Calculated properties

1. MgScZr (space group I4mm, no. 107): PBEsol Debye temperature (elastic) 342.2 K
2. Hf2TiPd2Ni2As4 (space group Pm, no. 6): PET-OMat-S (machine-learned potential) Debye temperature (elastic) 317.0 K
3. SrZnSn2 (space group P21/m, no. 11): WC Debye temperature (elastic) 219.4 K
4. Ag2AuVSe4 (space group P-42m, no. 111): SevenNet-l3i5 (machine-learned potential) Debye temperature (elastic) 102.5 K
5. RbNa2Au3Sb2 (space group R-3m, no. 166): SOGGA11 Debye temperature (elastic) 156.1 K
6. CaLaZn (space group I4mm, no. 107): PBEsol Debye temperature (elastic) 229.6 K
7. ordered ScP0.2As0.8 (space group Immm, no. 71): PET-OMat-S (machine-learned potential) Debye temperature (elastic) 410.9 K
8. PtAgCu2 (space group P4/mmm, no. 123): PBEsol Debye temperature (elastic) 289.5 K
9. Sr5SnSe6 (space group C2/m): PBEsol Debye temperature (elastic) 256.5 K
10. Sr2AlGeAs (space group P21/m): r²SCAN Debye temperature (elastic) 241.8 K
11. Ti2CrZn (space group P4/mmm, no. 123): PBEsol Debye temperature (elastic) 369.7 K
12. ordered Mg0.25Cd0.75Se0.5Te0.5 (space group Cm, no. 8): PET-OMat-S (machine-learned potential) Debye temperature (elastic) 178.5 K
13. ScPbIO6 (space group P312, no. 149): PBEsol Debye temperature (elastic) 339.9 K
14. ordered W1.5Mo1.5Al (space group Pmm2, no. 25): r²SCAN Debye temperature (elastic) 455.8 K
15. SnGe4C (space group Cm): PET-OMAD-S (machine-learned potential) Debye temperature (elastic) 320.1 K
16. MgZn2P2 (space group P-3m1, no. 164): PBEsol Debye temperature (elastic) 409.6 K
17. RhPtPd4 (space group C2/m, no. 12): PBEsol Debye temperature (elastic) 286.8 K
18. nickel tungsten oxide (space group P21/c, no. 14): PBEsol Debye temperature (elastic) 505.9 K
19. Cs2AgPbBr6 (space group I4/m, no. 87): r²SCAN Debye temperature (elastic) 148.3 K
20. Nb6Mo5Rh (space group Immm, no. 71): PBEsol Debye temperature (elastic) 414.9 K
21. Ba3Sr3ZrO8 (space group C2/m, no. 12): SOGGA11 Debye temperature (elastic) 340.2 K
22. In5GaP4As2 (space group Cm, no. 8): MACE-MPA-0 (machine-learned potential) Debye temperature (elastic) 266.4 K
23. Li2RaSiS4 (space group I-42m, no. 121): PBEsol Debye temperature (elastic) 279.8 K
24. MgNiO3 (space group R-3): PBEsol Debye temperature (elastic) 693.3 K